Σ35 (513)[11-2] symmetric tilt grain boundary in fcc Cu, boundary-normal tension at 0 K under lateral constraint, 40-site bicrystal cell (narrowest 4.4 Å across), GB-to-GB distance 12 Å | RPBE (remark: not checked against measurements; the boundary rearranged before its highest stress) | change in ideal tensile strength relative to the perfect crystal pulled the same way in its primitive cell -17.4 %